DFT results

V3AgS6 [R-3], (11-20) surface, 8.2 Å film; vdW-DF-cx; work function 5.6 eV
TaIr5 [Cmmm], (100)-oriented surface, 5.8 Å thin film; DFT (r2SCAN); work function 5.1 eV
TiW2AgAl5 [Fmm2], (010) surface, 20.2 Å film; r2SCAN+rVV10; work function 4.5 eV
ZrTi2Ru3 [P4/mmm], (110)-oriented surface, 6.6 Å thin film; DFT (r2SCAN); work function 4.5 eV
Nb4GeC2Sb [P-6m2], (11-20)-oriented surface, 6.5 Å thin film; hybrid DFT (HSE06); work function 4.1 eV
BaSr4Ca8 [C2/m], (110)-oriented surface, 15.5 Å thin film; hybrid DFT (HSE06); work function 2.7 eV
MgZn3O4 [Cmcm], (100) surface, 7.8 Å film; DFT (r2SCAN); work function 6.0 eV
Ba4SbBiO [I4mm], (100)-oriented surface, 7.8 Å thin film; DFT (r2SCAN); work function 2.7 eV
Zr3NbPd2 [P4/mmm], (110) surface, 9.5 Å film; DFT-PBEsol; work function 3.9 eV
In2GaTe3 [C2/m], (100)-oriented surface, 6.4 Å thin film; DFT (r2SCAN); work function 4.7 eV
V5Pd7 [C2/m], (100)-oriented surface, 12.2 Å thin film; TM; work function 4.5 eV
Y5RuIr4 [P4/mmm], (101)-oriented surface, 13.3 Å thin film; DFT-PBEsol; work function 3.5 eV